At the PET-MAD-S 1.6 (machine-learned potential) level, NaY2CuS4 [Cmcm] shows a frequency of the lowest Γ-point optical mode (negative values denote imaginary frequencies) of 35.88 cm⁻¹. According to DFT-PBE, wurtzite gallium nitride (+2.4% biaxial strain parallel to (11-20)) has a frequency of the lowest Γ-point optical mode (negative values denote imaginary frequencies) of 136.4 cm⁻¹. At the PET-OMAD-S (machine-learned potential) level, SnSi3C2Ge2 [Cm] shows a frequency of the lowest Γ-point optical mode (negative values denote imaginary frequencies) of 37.76 cm⁻¹. According to MACE-MPA-0 (machine-learned potential), Pt2ZnAg [P4/mmm] ((001) biaxial strain, ε_∥ = -3%, ε_⊥ = 0) has a frequency of the lowest Γ-point optical mode (negative values denote imaginary frequencies) of 105.0 cm⁻¹.